First-principles data

Formula	Space group	System	Theory	Remark	Result
Pt5 W1(010)	Cmmm	film 5.9 angstroms in thickness	PBEsol	-	electronic density of states near the Fermi level (within about 0.2 eV) 1.256 states/eV per atom
B1 Ir2 Zn2(100)	P4/mbm	film 11.3 angstroms in thickness	LDA	-	work function Φ 4.22 eV
Ca3 Sn1	P6₃/m	-	MVS	-	electronic density of states near the Fermi level (within about 0.4 eV) 0.356 states/eV per atom
lutetium niobate (LuNbO₄)	C2/m	(001)-oriented surface, film 6.7 angstroms in thickness	vdW-DF-cx	-	ionization potential (IP) 6.88 eV
C2 N5 Nb2 W5	P-6m2	Zr substitutional on W (site 1 of 3), 20% Zr doping	MGGAC	-	electronic density of states near the Fermi level (within about 0.4 eV) 0.278 states/eV per atom
Pd3In	P63/mmc	(0001) surface, 15.9 Å film	HSE06	-	work function Φ 4.71 eV
Ag1 Co1 Hf4(110)	P4/mmm	film 8.9 angstroms in thickness	SevenNet-l3i5 (machine-learned potential)	-	surface energy σ 1.47 J m⁻²
Ag2 Cu1 Se4 Sn1	I-4	-	r2SCAN+D3(BJ)	-	calculated band gap 0.00 eV
Ag1 Al3 Cu1 Pt1	Pmm2	neutral Al-site vacancy (site 1 of 3), 24-atom simulation cell	r2SCAN	-	electronic density of states near the Fermi level (within about 0.4 eV) 0.373 states/eV per atom
Ag8 Ga3	C2/m	-	PBEsol	-	calculated band gap 0.00 eV
Zn2SiF8	C2/m	-	HSE06	-	formation energy per atom -2.80 eV per atom
As1 In1 S1	P2₁/m	P substitutional on As, substituted fraction x = 1/8	PBEsol	-	substitution energy E_sub 0.16 eV
MgBeZn2Te4	Pm	-	HSE06	-	mixing energy relative to BeZnTe₂ and MgZnTe₂ in the Pmn21 structure 16.92 meV per atom
As3 K2	Fmmm	Ba substitutional on K (8-fold site), substituted fraction x = 1/12	HSE06	-	calculated maximum gap around the Fermi energy 0.624 eV; calculated energy gap between occupied and unoccupied states 0.000 eV
S2 Te1 Zn3	Imm2	-	HSEsol	-	conduction-band effective mass 0.16 m0
Nb3Ir4Zn	P4/mmm	(110) surface, 10.1 Å film	r2SCAN	-	electronic density of states near the Fermi level (within about 0.2 eV) 0.876 states/eV per atom
wolframite-type scandium niobate	P2/c	Ir substitutional on Nb, substituted fraction x = 1/4	optPBE-vdW	-	total magnetization of the cell 2 Bohr magnetons; maximum local spin moment 1.072 Bohr magnetons
Al5 Rh1 Ru4(101)	P4/m	film 10.8 angstroms in thickness	HISS	-	work function Φ 4.23 eV
Pt2B	Pnnm	(010) surface, 5.6 Å film	vdW-DF3-opt1	doubtful: it includes the strain energy of another functional's geometry	surface energy σ 2.27 J m⁻²
F3 In2(010)	C2/m	film 8.6 angstroms in thickness	PBEsol	-	ionization potential (IP) 5.11 eV
stannite Cu2ZnSiTe4	I-42m	Ge substituting for Cu, 1 in 10	HSE06	doubtful	substitution energy E_sub 2.54 eV
Cd5 Mg3 S6 Se2	Cm	neutral S-site vacancy (site 6 of 6), 32-atom simulation cell	HSE06	-	calculated maximum gap around the Fermi energy 2.111 eV; calculated energy gap between occupied and unoccupied states 2.111 eV
Co2 Nb1 Ru4 Ta1	P4/mmm	-	HSE06	-	electronic density of states near the Fermi level (within about 0.4 eV) 0.723 states/eV per atom
Cu1 In3 Ir2 Mg3	P-62m	Cd substitutional on Mg, substituted fraction x = 1/9	AM05	doubtful: it includes the strain energy of another functional's geometry	substitution energy E_sub 0.66 eV